We ran r2SCAN on a neutral indium vacancy in a sheet of InTe (36 atoms/cell) and found that its work function φ is 5.44 eV.